Calculated properties

With DFT-PBEsol, we obtain for MgPb2SnSe4 (C2/m) (at 3 GPa) a volume per atom of 24.7 Å³/atom. Calculations on BiAuS₂ (#166) (biaxial ε∥ = -0.75%, (0001) plane) with DFT-r2SCAN yield a strain along the (0001) plane normal of 0.521 %. Calculations on PtTi₄ (#166) with DFT-r2SCAN yield a mean density of states in a window of roughly ±0.2 eV centred on EF of 1.237 states/eV per atom. Calculations on Hg₂Mg₂Se₃S (#6) with DFT-HSE06 yield a calculated electronic band gap of 1.46 eV. Calculations on Li2PdIn (F-43m) with PET-OMAD-S (machine-learned potential) yield a ΔHf of -0.49 eV atom⁻¹. With DFT-HSE06, we obtain for Cu5Si (P-62m) (remark: doubtful: it includes the strain energy of another functional's geometry) a ΔHf of -0.04 eV atom⁻¹. With MGGAC, we obtain for Al₂AgO₃Br (#8) (remark: doubtful) an orientationally averaged effective hole mass (harmonic average) of 0.708 m₀. With DFT-r2SCAN, we obtain for WTiN (#157) a ΔHf of -0.94 eV atom⁻¹. With DFT-r2SCAN, we obtain for TiCsO₆Cl (#149) (biaxial ε∥ = +2.4%, (0001) plane) a cell parameter a of 5.015 Å, a c of 6.609 Å, a ρ_calc of 3.601 g cm⁻³, an average distance from each atom to its closest neighbor of 1.872 Å, a shortest bond length from Cl to its first coordination sphere of 1.689 Å and a distance from chlorine to the furthest atom in its first coordination sphere of 1.689 Å. With AM05, we obtain for Sc2AlN3 (Immm) (at 4 GPa) a calculated direct gap Eg,dir of 1.474 eV. Calculations on AlCo₃ (#225) with AM05 yield a volume per atom of 10.9 Å³/atom. With DFT-PBEsol, we obtain for RhNiMg₄ (#65) (biaxial ε∥ = -1%, (010) plane) a mean density of states in a window of roughly ±0.2 eV centred on EF of 0.405 states/eV per atom. With DFT-r2SCAN, we obtain for Ti₄N₂AsSb (#187) a ΔHf of -1.29 eV atom⁻¹. With DFT-r2SCAN, we obtain for Ag3Tl2BiO6 (C2/m) (+0.8% biaxial strain in the (100) plane) a volume per atom of 17.0 Å³/atom. Calculations on AuAlS2 (P3m1) with r2SCAN+D4 yield a calculated direct gap Eg,dir of 1.823 eV. Calculations on GaAgCl₃Br (#1) with DFT-r2SCAN yield a volume per atom of 30.0 Å³/atom.